First-principles data

| Compound | Case | Functional | Zr-O bond distance (bond to the leaving group) [Å] |
|---|---|---|---|
| the first intermediate in the aqueous cleavage of the Zr-O bond of ZrF3-OSi(OH)3 (a cluster model of a silicate of Zr) by F⁻ | 3 further explicit waters, etchant at 1 mol/L, a path on which the metal first binds the new group; at this point: with the bond whole and a new group other than water on the metal | B3LYP-D4/C-PCM | 2.028 |